rev-vdW-DF2 gives the reaction Ir(EtCp)(cod)* → Ir(EtCp)* + cod* on Ir(111) precovered with 7.4 O per nm² (1.61 nm² cell, cod: 1,5-cyclooctadiene) (remark: this method missed its lab check on clean surfaces' barriers; DFT didn't follow the whole path) a transition-state energy referenced to the vapour-phase reactant of 0.52 eV.